According to r²SCAN-L, MgInCu$_3$Ag (No. 160) has an E$_f$ of -0.04 eV per atom.

According to SevenNet-l3i5+D3(BJ) (machine-learned potential), Cd$_2$Sn$_2$As$_2$BiSb (No. 5) (at 1 GPa) (remark: doubtful: it relaxed to a cell whose proportions differ from the given one's by over 8%) has a V/N of 30.7 Å³ per atom.

At the EAM (force field) level, PtNiCu$_6$ (No. 123) shows a B$_0$ of 147 GPa.

At the BEEF-vdW level, 1T-vanadium diselenide (No. 164) shows a density of states within about 0.4 eV of the Fermi energy of 0.702 states/eV per atom, a spin polarization near the Fermi level of 37.34 % and a max. atomic spin moment m$_s$ of 0.941 μB.

At the DFT-r2SCAN level, RbYIn$_2$Br$_6$ (No. 146) shows an elastic stiffness coefficient c$_{44}$ of 4.68 GPa.

According to DFT-r2SCAN, MgCuP (No. 216) has a length of lattice vector a of 5.792 Å, a calculated density of 4.061 g/cm^3, a mean nearest-neighbour (NN) spacing of 2.508 Å and a shortest interatomic distance involving Cu of 2.508 Å.

At the DFT-PBEsol level, LuMoO$_4$Cl (No. 2) shows a V/N of 16.6 Å³ per atom.

At the DFT (LDA) level, CaCo2Si2 (I4/mmm) (+1% uniaxial strain along [110]) shows a density of states within about 0.2 eV of the Fermi energy of 0.474 states/eV per atom.